tetragonal MgTi2Ir2 (P4/mbm), (1 0 0) surface, 11.1 Å film by MACE-MPA-0 (machine-learned potential) → specific surface energy 1.96 J/m2
tetragonal YNbSi (I4/mmm), (1 0 0) surface, 7.9 Å film by PET-MAD-S 1.6 (machine-learned potential) → specific surface energy 1.81 J/m2
monoclinic Ba2PdPH (P2_1/m), (0 1 0) surface, 8.8 Å film by hybrid DFT (HSE06) → specific surface energy 0.50 J/m2
rutile (TiO2), (1 1 0) surface, 13.0 Å film by Buckingham (force field) → specific surface energy 1.77 J/m2 [experiment: TiO2 (rutile, P42/mnm): mean surface energy = 2.2 J/m² (anhydrous surface)]
ilmenite-type ZnSiO3 (R-3), (11-20) surface, 4.8 Å film by DFT-LDA (remark: doubtful: it includes the strain energy of another functional's geometry) → specific surface energy 1.51 J/m2
V5Cr3 (P4/mmm), (110) surface, 10.2 Å film by DFT (PBEsol) → specific surface energy 3.01 J/m2
trigonal K2MgCoH6 (P-3m1), (11-20) surface, 5.7 Å film by DFT-LDA (remark: doubtful: it includes the strain energy of another functional's geometry) → specific surface energy 0.34 J/m2
tetragonal ZrPd7As2 (I4/mmm), (1 0 0) surface, 4.0 Å film by DFT (PBEsol) → specific surface energy 1.48 J/m2
EuRu2As2 (I4/mmm), (101) surface, 3.9 Å film by PET-OMat-S (machine-learned potential) → specific surface energy 1.29 J/m2
Sr2PdAg (Fm-3m), (110) surface, 13.2 Å film by HISS (remark: doubtful: it includes the strain energy of another functional's geometry) → specific surface energy 0.49 J/m2
orthorhombic CaMg5Pt6 (Cmmm), (0 1 0) surface, 6.4 Å film by hybrid DFT (HSE06) (remark: doubtful: it includes the strain energy of another functional's geometry) → specific surface energy 1.50 J/m2
Ag2Al (C2/c), (110) surface, 8.2 Å film by DFT (PBEsol) (remark: doubtful: this method may have relaxed the cell to another structure than the given one) → specific surface energy 1.25 J/m2
tetragonal Ru3CoNiAl5 (P4mm), (1 1 0) surface, 8.3 Å film by BEEF-vdW (remark: doubtful: it includes the strain energy of another functional's geometry) → specific surface energy 2.20 J/m2
rhombohedral ordered Mg0.5Cd0.25Zn0.25Te (R3m), (11-20) surface, 9.0 Å film by DFT (r2SCAN) → specific surface energy 0.31 J/m2
tetragonal HfPdCu (I4mm), (1 0 0) surface, 8.4 Å film by HSEsol (remark: doubtful: it includes the strain energy of another functional's geometry) → specific surface energy 2.48 J/m2
cubic Rh3Sn (Pm-3m), (1 1 1) surface, 11.3 Å film by hybrid DFT (HSE06) (remark: doubtful: it includes the strain energy of another functional's geometry) → specific surface energy 1.43 J/m2